scalar-relativistic r2SCAN gives a two-atom system of uncharged K and Ga in free space (for the lowest-energy unrestricted determinant found) a difference between the numbers of majority- and minority-spin electrons at 0.2 Å of 4, a difference between the numbers of majority- and minority-spin electrons at 0.25 Å of 2, a difference between the numbers of majority- and minority-spin electrons at 0.3 Å of 2, a difference between the numbers of majority- and minority-spin electrons at 0.35 Å of 0.00, a difference between the numbers of majority- and minority-spin electrons at 0.4 Å of 0.00 and a difference between the numbers of majority- and minority-spin electrons at 0.45 Å of 0.00.

scalar-relativistic r2SCAN predicts that a two-atom system of uncharged Mn and Ru in free space (for the lowest-energy unrestricted determinant found) has a difference between the numbers of majority- and minority-spin electrons at 0.25 Å of 1, a difference between the numbers of majority- and minority-spin electrons at 0.3 Å of 1, a difference between the numbers of majority- and minority-spin electrons at 0.35 Å of 1, a difference between the numbers of majority- and minority-spin electrons at 0.4 Å of 1, a difference between the numbers of majority- and minority-spin electrons at 0.45 Å of 1 and a difference between the numbers of majority- and minority-spin electrons at 0.5 Å of 1.

scalar-relativistic r2SCAN predicts that a two-atom system of uncharged Hf and Ta in free space (for the lowest-energy unrestricted determinant found) has a difference between the numbers of majority- and minority-spin electrons at 0.9 Å of 1, a difference between the numbers of majority- and minority-spin electrons at 1 Å of 1, a difference between the numbers of majority- and minority-spin electrons at 1.1 Å of 1, a difference between the numbers of majority- and minority-spin electrons at 1.2 Å of 1, a difference between the numbers of majority- and minority-spin electrons at 1.3 Å of 1 and a difference between the numbers of majority- and minority-spin electrons at 1.4 Å of 1.

scalar-relativistic CCSD(T) gives an isolated pair of neutral Mn and Bi atoms (lowest electronic state found, spin-unrestricted) (remark: less sure, as one determinant describes the pair poorly; unlike r2SCAN's) a difference between the numbers of majority- and minority-spin electrons at 1.3 Å of 0.00.

scalar-relativistic r2SCAN predicts that a two-atom system of uncharged C and V in free space (for the lowest-energy unrestricted determinant found) has a difference between the numbers of majority- and minority-spin electrons at 0.35 Å of 1, a difference between the numbers of majority- and minority-spin electrons at 0.4 Å of 1, a difference between the numbers of majority- and minority-spin electrons at 0.45 Å of 1, a difference between the numbers of majority- and minority-spin electrons at 0.5 Å of 3, a difference between the numbers of majority- and minority-spin electrons at 0.6 Å of 3 and a difference between the numbers of majority- and minority-spin electrons at 0.7 Å of 3.

scalar-relativistic r2SCAN gives a two-atom system of uncharged Ca and Br in free space (for the lowest-energy unrestricted determinant found) a difference between the numbers of majority- and minority-spin electrons at 1.2 Å of 1, a difference between the numbers of majority- and minority-spin electrons at 1.3 Å of 1, a difference between the numbers of majority- and minority-spin electrons at 1.4 Å of 1, a difference between the numbers of majority- and minority-spin electrons at 1.5 Å of 1, a difference between the numbers of majority- and minority-spin electrons at 1.6 Å of 1 and a difference between the numbers of majority- and minority-spin electrons at 1.8 Å of 1.

scalar-relativistic ωB97M-V gives a two-atom system of uncharged Li and Mg in free space (for the lowest-energy unrestricted determinant found) (remark: unlike r2SCAN's) a difference between the numbers of majority- and minority-spin electrons at 0.07 Å of 1, a difference between the numbers of majority- and minority-spin electrons at 0.1 Å of 1, a difference between the numbers of majority- and minority-spin electrons at 0.125 Å of 1 and a difference between the numbers of majority- and minority-spin electrons at 0.15 Å of 1.

scalar-relativistic CCSD(T) gives an isolated pair of neutral H and Sc atoms (lowest electronic state found, spin-unrestricted) (remark: unlike r2SCAN's) a difference between the numbers of majority- and minority-spin electrons at 0.3 Å of 0.00, a difference between the numbers of majority- and minority-spin electrons at 0.35 Å of 0.00 and a difference between the numbers of majority- and minority-spin electrons at 1.4 Å of 0.00.

scalar-relativistic ωB97M-V gives a two-atom system of uncharged S and Se in free space (for the lowest-energy unrestricted determinant found) (remark: unlike r2SCAN's) a difference between the numbers of majority- and minority-spin electrons at 0.35 Å of 2.

scalar-relativistic ωB97M-V predicts that a two-atom system of uncharged Y and Xe in free space (for the lowest-energy unrestricted determinant found) (remark: unlike r2SCAN's) has a difference between the numbers of majority- and minority-spin electrons at 1.5 Å of 1.

scalar-relativistic LDA gives a two-atom system of uncharged Li and Xe in free space (for the lowest-energy unrestricted determinant found) (remark: unlike r2SCAN's) a difference between the numbers of majority- and minority-spin electrons at 0.1 Å of 1.

scalar-relativistic r2SCAN predicts that a two-atom system of uncharged O and Se in free space (for the lowest-energy unrestricted determinant found) has a difference between the numbers of majority- and minority-spin electrons at 0.15 Å of 0.00, a difference between the numbers of majority- and minority-spin electrons at 0.2 Å of 0.00, a difference between the numbers of majority- and minority-spin electrons at 0.25 Å of 0.00, a difference between the numbers of majority- and minority-spin electrons at 0.3 Å of 2, a difference between the numbers of majority- and minority-spin electrons at 0.35 Å of 2 and a difference between the numbers of majority- and minority-spin electrons at 0.4 Å of 2.